Computed values

Within HSE, RhIrSe3 (Pca21) is found to have a theoretical band gap of 0.40 eV.
Within r²SCAN, CaAl2C2 (P63/mmc) is found to have a shear modulus of elasticity of 101 GPa and a modulus of elasticity of 241 GPa.